crystal  symmetry  system  theory  calculated smallest direct gap [eV]
Cs₄AgI₃  Cmmm  at 4 GPa  HISS+SOC  1.953
Sr4Sb2O  I4mm  +2.4% biaxial strain in the (001) plane  HSE06  1.785
K₂YBiS₄  P2/m  +1.5% uniaxial strain along [100]  evGW0@PBEsol  3.357
LiHfRhGe  F-43m  -  DD-RSH-CAM  2.467